Simulation summary

ScRbCs2F6 (Fm-3m) by rSCAN (remark: doubtful: it includes the strain energy of another functional's geometry) → ΔH_mix relative to Cs3ScF6 (Fm-3m) and Rb3ScF6 (Fm-3m) -40.84 meV/atom